Simulation summary

| formula | case | theory | result |
|---|---|---|---|
| gaseous nOctSH⁺ | doublet, cation of: 1-octanethiol | ωB97X-D3(BJ) | highest CH2 group spin population (Hirshfeld) 0.28; Hirshfeld spin population on the SH group 0.55 |
| gaseous nPrOH⁺ | doublet, cation of: 1-propanol | ωB97X-D3(BJ) | highest CH2 group spin population (Hirshfeld) 0.35; Hirshfeld spin population on the OH group 0.28 |
| gaseous nHexNH2⁺ | doublet, cation of: hexylamine | ωB97X-D3(BJ) | highest CH2 group spin population (Hirshfeld) 0.14; Hirshfeld spin population on the NH2 group 0.67 |